Calculated properties

With HSE06 hybrid DFT, we obtain for Ba3Ni intermetallic (Cmmm) a min. optical phonon freq. at Γ (imag. as negative) of 40.90 cm-1.
With r2SCAN meta-GGA, we obtain for CaAuCd3 intermetallic (I4mm) a min. optical phonon freq. at Γ (imag. as negative) of 60.11 cm-1.
With DFT (PBEsol), we obtain for Ru2BaSbP (I4mm) a min. optical phonon freq. at Γ (imag. as negative) of 85.49 cm-1.
Calculations on Mn3FeRu12 intermetallic (Im-3m) with MACE-MPA-0 (machine-learned potential) yield a min. optical phonon freq. at Γ (imag. as negative) of 96.20 cm-1.